Simulation summary

According to HSE06, Li2ZnSiTe4 [I-42m] (remark: doubtful) has a reciprocal of the direction-averaged inverse hole effective mass of 0.817 m_0.

According to LDA, Nb₃TeSe₈ [C2/m] (remark: doubtful: it includes the strain energy of another functional's geometry) has a ΔEf of -0.56 eV/atom.

According to r²SCAN, YScIn2N4 [Pmm2] (-3% uniaxial strain along [001]) has an atomic volume of 12.7 Å³ per atom.

According to BEEF-vdW, CaMgGa₃ [I-4m2] (remark: without LO-TO splitting) has a highest Γ-point phonon frequency of 252 cm^-1.

According to rigid-ion Morse (force field), Sc₂MgO₄ [R3m] has a bulk modulus K of 162 GPa.

According to MS2, PtSi [P4/nmm] has a N(E) within ~0.2 eV of EF of 0.123 states/eV per atom.

At the PET-OMat-S (machine-learned potential) level, NbNiGe [P63mc] shows an atomic volume of 14.7 Å³ per atom.

At the mTASK level, Al₅P₂Sb₃ [Imm2] (remark: doubtful) shows an electron effective mass m* of 0.41 m_0.

According to GGA-PBEsol, YGaF₆ [Fm-3m] (remark: without LO-TO splitting) has a highest Γ-point phonon frequency of 639 cm^-1.

According to HSE06, HgGa4P4Te [R3m] (on the lattice of HgGa4P4Se) has a calculated band gap of 0.50 eV.

According to HSE06, Li₂TlAsI₆ [R-3] (under uniaxial strain of +2% in the [0001] direction) has a calculated Eg^dir of 2.776 eV.

According to r²SCAN, CdHg₄Zn₃Te₈ [P3m1] has an atomic volume of 32.8 Å³ per atom.

According to MS2, HfNiAl5 [P4/mmm] has a N(E) within ~0.2 eV of EF of 0.339 states/eV per atom.

At the r²SCAN level, CuLu₃Sb₂Te₂ [P-4m2] shows a density ρ of 6.320 g/cm³, a mean NN distance of 2.824 angstrom, an a-axis lattice constant of 4.654 angstrom, a c-axis lattice parameter of 13.19 angstrom and a mean Lu-site bond distance (CN = 4) of 2.920 angstrom.

According to PET-OMAD-S (machine-learned potential), In₄As₃P [Pm-3m] has a shear sound speed (polycrystalline) of 2.038 km/s and an elastic Debye temperature θD of 242.1 K.

At the GGA-PBEsol level, MgCd₅Se₂Te₄ [P3m1] shows an electron effective mass m* of 0.07 m_0.